DFT results

crystal	case	method	remark	energy relative to the polar form [meV per 4-atom cell]
SnS-structured monolayer PbSnSeTe with Sn and Se uppermost and Pb and Te lowermost	nonpolar reference, at the polar phase's lattice	r2SCAN+rVV10	not checked against measurements	125.39